Calculated properties

Crystal & Symmetry & System & expt. & Functional & Remark & Result \\
\hline
trigonal RaP$_2$O$_6$ & P$\bar{3}$1m, no. 162 & - & - & DFT-r2SCAN & - & mean electron mass 0.51 m_e \\
cubic TaPd$_{12}$ & Im$\bar{3}$, no. 204 & - & - & PET-OMat-S (machine-learned potential) & - & shear modulus (Hill average) 37.32 GPa; Young's modulus (Hill average) 103.7 GPa; elastic constant C11 231.6 GPa; elastic constant C12 118.6 GPa; elastic constant C44 28.10 GPa; Poisson's ratio (Hill average) 0.389 \\
Ba2SnTe3 & P-3m1 & - & - & PET-OMat-S (machine-learned potential) & - & lowest optical phonon at the zone centre (negative if imaginary) 32.30 cm⁻¹ \\
tetragonal ZrFe$_4$Al$_8$ & I4/mmm, no. 139 & external pressure of 5 GPa & - & DFT-r2SCAN & - & volume 13.6 Å³/atom \\
cubic trinickel silicide & Pm$\bar{3}$m, no. 221 & applied [110]–[001] shear of +1.2% & - & DFT (LDA) & - & density of states within about 0.2 eV of the Fermi level 0.521 states/eV per atom; mean Fermi velocity 1.548 10⁵ m/s; energy relative to the unstrained cell 0.699 meV/atom; shear stress 1.849 GPa \\
MgVI4 & P2/m & - & - & vdW-DF-cx & - & calculated band gap 0.96 eV \\
monoclinic ZnRh$_2$Se$_4$ & C2/m, no. 12 & - & - & SevenNet-l3i5 (machine-learned potential) & without LO-TO splitting & top optical phonon 210 cm-1 \\
VPt3 & Pm-3m & +1% biaxial strain in the (001) plane & unstrained VPt3 (phase not stated): ordered moment 1 μB (for V, 1.7 K, atomically ordered) & DFT-PBEsol & - & density of states within about 0.2 eV of the Fermi level 1.087 states/eV per atom; spin polarisation near the Fermi level 74.20 %; largest spin moment on one atom 1.397 μB; energy relative to the unstrained cell 3.308 meV/atom; mean in-plane stress, positive in tension 3.670 GPa \\
cubic TaFe & Pm$\bar{3}$m, no. 221 & parallel spins & - & PBEsol+SOC & - & density of states within about 0.4 eV of the Fermi level 0.832 states/eV per atom; largest spin moment on one atom 1.112 μB; largest orbital moment on one atom, in size 0.040 μB \\
tetragonal CdTa$_2$Mo & P4/mmm, no. 123 & with the lattice vectors of CdZr$_2$Mo & - & vdW-DF-C09 & - & density of states within about 0.2 eV of the Fermi level 0.488 states/eV per atom \\
TiRuFeGe & F-43m & - & - & DFT-r2SCAN & doubtful: two programs disagree under PBEsol & refractive index at 589 nm 6.144; extinction coefficient at 193 nm 2.306 \\
cubic CmSe$_2$ & Fm$\bar{3}$m, no. 225 & - & - & rMS-RPBEl & - & density of states within about 0.2 eV of the Fermi level 0.622 states/eV per atom; mean Fermi velocity 3.939 10⁵ m/s; spin polarisation near the Fermi level 39.62 %; largest spin moment on one atom 6.703 μB \\